rev-vdW-DF2 run on AlCl3 adsorbed on Cu(100), with half a layer of Cl in fourfold hollows (c(2×2)), coverage 0.99 per nm², intact (remark: not checked against measurements) finished: adsorption energy (against half a free Al2Cl6 molecule) = 0.02 eV